crystal; symmetry; case; method; result
tetragonal perovskite barium lead oxide; -; -; DFT (PBEsol); energy relative to the Imma structure 1.85 meV/atom
rhombohedral MgZnGaAl3O8; R3m, rhombohedral; -; PBE0@PBE; calculated smallest direct gap 6.554 eV
monoclinic Al2GaP3; Cm, monoclinic; -; DFT (PBEsol); energy relative to the Imm2 order -0.256 meV/atom
orthorhombic MgCrPBr; Pmm2, orthorhombic; +3% shear deformation between [010] and [001]; DFT-LDA; magnetic moment 1.00 μB/atom